| formula | symmetry | system | functional | result |
|---|---|---|---|---|
| Cu4TeSeS6 | P1, no. 1 | - | r2SCAN | 50th-percentile optical transition energy 2.928 eV |
| SO3 | P21/c | - | TASK | 50th-percentile optical transition energy 12.72 eV |
| RbNiO6I | P312 | at 4.5 GPa | r2SCAN | 50th-percentile optical transition energy 4.515 eV |
| Mg3BaGe8O20 | Pm, no. 6 | - | mBJ | 50th-percentile optical transition energy 12.44 eV |
| Cd3MgSeTe3 | P3m1, no. 156 | (0001) biaxial strain, ε = -1.2% | r2SCAN | 50th-percentile optical transition energy 4.994 eV; E_strain 2.415 meV/atom; mean in-plane stress σ∥ (positive = tensile) -0.887 GPa |
| TiPbAs2O8 | C2/m, no. 12 | constrained to the BaTiAs2O8 lattice | PBEsol | 50th-percentile optical transition energy 6.193 eV |
| TlAuI4 | C2/m, no. 12 | at p = 2 GPa | r2SCAN | 50th-percentile optical transition energy 1.904 eV |
| VY2AsO8 | I-4, no. 82 | - | SCAN | 50th-percentile optical transition energy 8.411 eV |
| ilmenite-type SnCaO3 | - | +2.25% [1-100]/[11-20] shear strain | r²SCAN+rVV10 | 50th-percentile optical transition energy 9.612 eV; E_strain 1.322 meV/atom; σ_shear 1.427 GPa |
| CaZrNb2O8 | I-4m2 | - | r2SCAN | 50th-percentile optical transition energy 8.083 eV |
| CaSF6 | C2/m, no. 12 | - | PBEsol | 50th-percentile optical transition energy 8.478 eV |
| Mg2AsN3 | Cmc21, no. 36 | +3.38% [100]/[001] shear strain | HLE17 | 50th-percentile optical transition energy 8.582 eV |
| Sb2SO6 | Ccce | on the lattice of Sb2SeO6 | PBEsol | 50th-percentile optical transition energy 5.609 eV |
| ordered In0.5Al0.5Te | I4/mcm, no. 140 | starting from the C2/c structure | r2SCAN | 50th-percentile optical transition energy 3.627 eV; energy per atom referenced to the I4/mcm structure 0 meV/atom |
| orthorhombic ZnSiN2 | Pna21, no. 33 | +5.4% [100]/[010] shear strain | r2SCAN | 50th-percentile optical transition energy 9.464 eV; E_strain 12.70 meV/atom; σ_shear 7.296 GPa |
| K6OSe2 | P-3m1, no. 164 | +4.5% [1-100]/[0001] shear strain | TASK | 50th-percentile optical transition energy 8.543 eV |